Simulation summary

* IrF3 (11-20) in R-3c, film 7.4 angstroms in thickness: HISS+SOC E_vac − E_VBM 8.54 eV
* NbRhCoGa in F-43m, Sn substituting for Ga, 1 in 8: GGA-PBEsol substitution energy E_sub 0.76 eV